Calculated properties

r2SCAN gives Rh5GaAl4 [P4/mmm] an imaginary dielectric function ε2 (interband only) at 0.5 eV of 13, an imaginary dielectric function ε2 (interband only) at 0.75 eV of 21, an imaginary dielectric function ε2 (interband only) at 1 eV of 21, an imaginary dielectric function ε2 (interband only) at 1.25 eV of 19, an imaginary dielectric function ε2 (interband only) at 1.5 eV of 17 and an imaginary dielectric function ε2 (interband only) at 2 eV of 13.
r2SCAN predicts that CuAgAuGa [F-43m] has an imaginary dielectric function ε2 (interband only) at 3 eV of 13 and an imaginary dielectric function ε2 (interband only) at 5 eV of 5.3.
r2SCAN predicts that ScZnGa6 [Cmmm] has an absorption cross section per unit volume of a small sphere in water from 400 to 700 nm of 7.6 μm²/μm³ and an absorption cross section per unit volume of a small sphere in water from 700 to 1350 nm of 2.0 μm²/μm³.
r2SCAN predicts that YMnGe [Pnma] has a stiffness coefficient c44 of 75.4 GPa, a stiffness coefficient c55 of 55.3 GPa and a stiffness coefficient c66 of 73.8 GPa.